Calculated properties

With HSE06 with spin-orbit coupling, we obtain for bcc sulfur hexafluoride (#229) a HSE06 spin-splitting energy ΔE at the CBM of 0.000 meV, a HSE06 band gap including spin-orbit coupling of 9.07 eV, a HSE06 spin splitting at the valence band maximum of 0.000 meV, a spin-orbit split-off energy Δ<sub>SO</sub> (HSE06) of 0.038 eV, a VBM k-linear spin-splitting strength (HSE06+SOC) of 0.00 eV Å and a linear spin-splitting coefficient at the conduction band minimum (HSE06) of 0.00 eV Å.
With HSE06 with spin-orbit coupling, we obtain for AgBiO<sub>2</sub> (#39) a HSE06 spin-splitting energy ΔE at the CBM of 296 meV, a linear spin-splitting coefficient at the conduction band minimum (HSE06) of 1.76 eV Å, a Rashba contribution to the spin texture at the conduction band edge (HSE06) of 31 %, a fraction of the CBM spin texture along a single axis (HSE06) of 96 %, an overall single-axis fraction of the CBM spin texture (HSE06) of 92 % and a valley splitting at the valence band maximum (HSE06) of 0.000 meV.
With HSE06 with spin-orbit coupling, we obtain for Na<sub>4</sub>Pd<sub>2</sub>TeSe<sub>2</sub>S (#8) a HSE06 spin-splitting energy ΔE at the CBM of 55 meV, a valley splitting at the valence band maximum (HSE06) of 0.000 meV and a HSE06+SOC band gap indirectness (E<sub>dir</sub> − E<sub>g</sub>) of 0.58 eV.
Calculations on Cs2NaCdBiTe (Pmc21) with HSE06 with spin-orbit coupling yield a HSE06 spin-splitting energy ΔE at the CBM of 163 meV, a linear spin-splitting coefficient at the conduction band minimum (HSE06) of 2.94 eV Å, a Rashba contribution to the spin texture at the conduction band edge (HSE06) of 72 %, a fraction of the CBM spin texture along a single axis (HSE06) of 95 %, an overall single-axis fraction of the CBM spin texture (HSE06) of 94 % and a valley splitting at the valence band maximum (HSE06) of 0.000 meV.
With HSE06 with spin-orbit coupling, we obtain for phosphorus trifluoride (#186) a HSE06 spin-splitting energy ΔE at the CBM of 0.000 meV, a HSE06 band gap including spin-orbit coupling of 7.32 eV, a HSE06 spin splitting at the valence band maximum of 0.000 meV, a VBM k-linear spin-splitting strength (HSE06+SOC) of 0.01 eV Å, a HSE06+SOC band gap indirectness (E<sub>dir</sub> − E<sub>g</sub>) of 0.16 eV and a valley splitting at the valence band maximum (HSE06) of 0.000 meV.
With HSE06 with spin-orbit coupling, we obtain for Bi2PTeI (R3m) a HSE06 spin-splitting energy ΔE at the CBM of 376 meV, a HSE06 band gap including spin-orbit coupling of 0.11 eV, a HSE06 spin splitting at the valence band maximum of 191 meV, a HSE06+SOC band gap indirectness (E<sub>dir</sub> − E<sub>g</sub>) of 0.01 eV and a valley splitting at the valence band maximum (HSE06) of 0.000 meV.
Calculations on hexagonal ammonium fluoride with HSE06 with spin-orbit coupling yield a HSE06 spin-splitting energy ΔE at the CBM of 0.000 meV, a HSE06 band gap including spin-orbit coupling of 7.79 eV, a HSE06 spin splitting at the valence band maximum of 0.000 meV, a linear spin-splitting coefficient at the conduction band minimum (HSE06) of 0.00 eV Å, a HSE06+SOC band gap indirectness (E<sub>dir</sub> − E<sub>g</sub>) of 0.26 eV and a valley splitting at the valence band maximum (HSE06) of 0.000 meV.
With HSE06 with spin-orbit coupling, we obtain for RuO4 (C2/c) a HSE06 spin-splitting energy ΔE at the CBM of 0.000 meV, a HSE06 band gap including spin-orbit coupling of 3.51 eV, a HSE06 spin splitting at the valence band maximum of 0.000 meV, a VBM k-linear spin-splitting strength (HSE06+SOC) of 0.00 eV Å, a linear spin-splitting coefficient at the conduction band minimum (HSE06) of 0.00 eV Å and a HSE06+SOC band gap indirectness (E<sub>dir</sub> − E<sub>g</sub>) of 0.06 eV.
Calculations on triclinic BiAl2SbP2TeS8 (P1, #1) with HSE06 with spin-orbit coupling yield a HSE06 spin-splitting energy ΔE at the CBM of 398 meV, a valley splitting at the valence band maximum (HSE06) of 0.000 meV and a HSE06+SOC band gap indirectness (E<sub>dir</sub> − E<sub>g</sub>) of 0.20 eV.
Calculations on K<sub>4</sub>Sr<sub>3</sub>Bi(CO<sub>3</sub>)<sub>4</sub>SF<sub>3</sub> (#25) with HSE06 with spin-orbit coupling yield a HSE06 spin-splitting energy ΔE at the CBM of 2155 meV, a valley splitting at the valence band maximum (HSE06) of 0.000 meV and a HSE06+SOC band gap indirectness (E<sub>dir</sub> − E<sub>g</sub>) of 0.14 eV.
With HSE06 with spin-orbit coupling, we obtain for potassium cadmium trichloride (#62) a HSE06 spin-splitting energy ΔE at the CBM of 0.000 meV, a HSE06 band gap including spin-orbit coupling of 4.02 eV, a HSE06 spin splitting at the valence band maximum of 0.000 meV, a VBM k-linear spin-splitting strength (HSE06+SOC) of 0.00 eV Å, a linear spin-splitting coefficient at the conduction band minimum (HSE06) of 0.00 eV Å and a HSE06+SOC band gap indirectness (E<sub>dir</sub> − E<sub>g</sub>) of 0.00 eV.
With HSE06 with spin-orbit coupling, we obtain for CsBi(CO<sub>3</sub>)<sub>2</sub> (#2) a HSE06 spin-splitting energy ΔE at the CBM of 0.000 meV, a HSE06 band gap including spin-orbit coupling of 4.27 eV, a HSE06 spin splitting at the valence band maximum of 0.000 meV, a VBM k-linear spin-splitting strength (HSE06+SOC) of 0.00 eV Å, a linear spin-splitting coefficient at the conduction band minimum (HSE06) of 0.00 eV Å and a HSE06+SOC band gap indirectness (E<sub>dir</sub> − E<sub>g</sub>) of 0.00 eV.
Calculations on Na8Pd4TeS7 (Cm) with HSE06 with spin-orbit coupling yield a HSE06 spin-splitting energy ΔE at the CBM of 4 meV, a valley splitting at the valence band maximum (HSE06) of 0.000 meV and a HSE06+SOC band gap indirectness (E<sub>dir</sub> − E<sub>g</sub>) of 1.00 eV.
Calculations on Bi(CO<sub>3</sub>)F (#38) with HSE06 with spin-orbit coupling yield a HSE06 spin-splitting energy ΔE at the CBM of 267 meV, a HSE06 band gap including spin-orbit coupling of 4.52 eV, a HSE06 spin splitting at the valence band maximum of 0.000 meV, a VBM k-linear spin-splitting strength (HSE06+SOC) of 0.01 eV Å, a HSE06+SOC band gap indirectness (E<sub>dir</sub> − E<sub>g</sub>) of 0.01 eV and a valley splitting at the valence band maximum (HSE06) of 0.000 meV.
With HSE06 with spin-orbit coupling, we obtain for LiBiHgAl2Te3 (Pmm2) a HSE06 spin-splitting energy ΔE at the CBM of 38 meV, a linear spin-splitting coefficient at the conduction band minimum (HSE06) of 2.65 eV Å, a Rashba contribution to the spin texture at the conduction band edge (HSE06) of 16 %, a fraction of the CBM spin texture along a single axis (HSE06) of 86 %, an overall single-axis fraction of the CBM spin texture (HSE06) of 81 % and a valley splitting at the valence band maximum (HSE06) of 0.000 meV.